DFT results

Compound  Case  Method  Remark  ²⁷Al isotropic hyperfine coupling constant [MHz]  Axial part b of the aluminum-27 hyperfine interaction (A∥ = A_iso + 2b) [MHz]
AlN  Fe at the Al position, charge +1, spin 2, about C3v symmetry, nucleus: Al with 4 N at 1.87 to 1.90 Å, 3.14 Å from the atom with the most spin, mean of 6 alike  r²SCAN on HSE06 geometries  the isotropic part lacks core polarization  4.48  0.87
alpha-Al₂O₃  Ca at the Al position neighboring Zr at the Al position, charge -1, spin 1/2, about C3 symmetry, nucleus: Al with 6 O at 1.81 to 2.00 Å, 2.89 Å from the atom with the most spin, mean of 3 alike  PBEsol on HSE06 geometries  the isotropic part lacks core polarization  10.5  0.49